Calculated properties

the gas-phase silylation TS for WO2Cl2 + SiHCl3 → WO2(SiCl3)Cl + HCl (singlet PES) was studied in ωB97X-D3(BJ), where its W-Cl distance (breaking bond) equals 2.56 Å, its W-Cl Mayer bond order (breaking bond) equals 0.52, its H-Si distance (breaking bond) equals 1.94 Å, its H-Si Mayer bond order (breaking bond) equals 0.23, its W-Si distance (forming bond) equals 2.70 Å and its W-Si Mayer bond order (forming bond) equals 0.60.
the homogeneous gas-phase protolytic reaction between WH2Cl4 and H2 producing WH3Cl3 and HCl was studied in ωB97X-D3(BJ), where its W-Cl distance (reacting bond in the first reactant) equals 2.29 Å, its W-Cl Mayer bond order (reacting bond in the first reactant) equals 1.09, its Hirshfeld charge on the W in the first reactant equals 0.48 e, its H-H distance (reacting bond in the second reactant) equals 0.76 Å and its H-H Mayer bond order (reacting bond in the second reactant) equals 1.00.